First-principles data

When the Cu2CdGeTeSe3(001) surface (Cm) (terminated by half a plane of Cu, with TeSe beneath, from the bulk band edges) is calculated with HSE06, the ionization potential is 4.94 eV.
We ran HSE06 on a (311) slab of calcium molybdenum oxide (CaMo2O4) (Fd-3m) (terminated by 2 O (out of 3 O), with O beneath, from the bulk band edges) and found that its ionization potential is 3.98 eV.
We ran HSE06 on the (11-212) surface of SrNi(SeO4)2 (R-3) (ending in O (out of SrNiSe2O6) over O, SrNiSe2O5 (out of SrNiSe2O6) and O, from the bulk band edges) and found that its ionization potential is 9.02 eV.
We ran HSE06 on the (001) surface of Li3RhH6 (Pnma) (ending in H over Li, 2 H and Rh, from the bulk band edges) and found that its ionization potential is 6.25 eV.
We ran r²SCAN+U on a (011) slab of sodium iron fluoride (NaFeF3) (Cmcm) (F-terminated, with F and F beneath, from the bulk band edges) and found that its ionization potential is 5.87 eV.
We ran r²SCAN+U on a (114) slab of rubidium cobalt fluoride (Rb2CoF4) (I4/mmm) (RbF-terminated, with half a plane of F and Co beneath, from the bulk band edges) and found that its ionization potential is 5.18 eV.
We ran r2SCAN on a (010) slab of barium indium iridium oxide (Ba4InIrO8) (Cmmm) (O-terminated, with Ba2O beneath, from the bulk band edges) and found that its ionization potential is 2.57 eV.
When the Ca4GeSe5(130) surface (I4) (Ca4GeSe5-terminated, with Ca4GeSe5 beneath, from the bulk band edges) is calculated with HSE06, the ionization potential is 4.87 eV.
When the Cu2Ga2Te3S(11-1) surface (C2) (Cu-terminated, with Te beneath, from the bulk band edges) is calculated with r²SCAN+rVV10, the ionization potential is 4.86 eV.
When the thortveitite-type Mn2V2O7(111) surface (O-terminated, with O beneath, from the bulk band edges) is calculated with r²SCAN+U, the ionization potential is 6.68 eV. As measured, Mn2V2O7 (phase not stated) has an ionisation energy of 5.5 eV (n-type film, UPS).
When the Ca2BN2H(210) surface (Pnma) (N-terminated, with H beneath, from the bulk band edges) is calculated with HSE06, the ionization potential is 5.09 eV.
When the (010) surface of La2Al4O9 (Pbam) (ending in La over 2 O and Al, from the bulk band edges) is calculated with r2SCAN, the ionization potential is 4.14 eV.
We ran HSE06 on a (001) slab of cobalt tungsten chloride (CoW2Cl10) (Cc) (terminated by 5 Cl, with CoW2 beneath, from the bulk band edges) and found that its ionization potential is 6.26 eV.
We ran r2SCAN on a (331) slab of lithium oxide (Li2O) (Fm-3m) (Li-terminated, with O beneath, from the bulk band edges) and found that its ionization potential is 4.87 eV.
We ran r²SCAN+rVV10 on the (10-17) surface of YI3 (R-3) (ending in I over I and Y, from the bulk band edges) and found that its ionization potential is 6.62 eV.
We ran HSE06 on a (10-10) slab of neodymium copper tin sulfide (Nd3CuSnS7) (P6_3) (terminated by half a plane of Cu, with S beneath, from the bulk band edges) (remark: 4f levels left out) and found that its ionization potential is 6.20 eV.
When the (001) surface of LuBiO3 (Pnma) (ending in 2 O over O, from the bulk band edges) is calculated with r2SCAN, the ionization potential is 5.05 eV.
We ran HSE06 on the rhombohedral B4C(10-11) surface (terminated by half a plane of B, with C beneath, from the bulk band edges) and found that its ionization potential is 7.18 eV.
When a (100) slab of silver zirconium telluride (Ag2ZrTe3) (C2/m) (Ag-terminated, with Te beneath, from the bulk band edges) is calculated with r²SCAN+rVV10, the ionization potential is 4.70 eV.
When the Ag2B2Se3S(210) surface (C2) (Se-terminated, with AgB2Se beneath, from the bulk band edges) is calculated with HSE06, the ionization potential is 5.98 eV.
When the intermetallic ScRhZn4(100) surface (F-43m) (Rh-terminated, with 2 Zn beneath, from the bulk band edges) is calculated with r2SCAN, the ionization potential is 4.21 eV.
When the 12R-Cs2NaCrF6(0001) surface (terminated by half a plane of Na, with CsF3 beneath, from the bulk band edges) is calculated with r²SCAN+U, the ionization potential is 3.79 eV.
We ran r2SCAN on the La5CuTi2O7S5(101) surface (Pnma) (terminated by S (out of LaS), with La (out of LaS) and OS beneath, from the bulk band edges) and found that its ionization potential is 4.98 eV.
We ran HSE06 on the Zn3Sb4O6F6(110) surface (I-43m) (Sb-terminated, with O2F (out of O2F2) and ZnSb2O2 beneath, from the bulk band edges) and found that its ionization potential is 7.14 eV.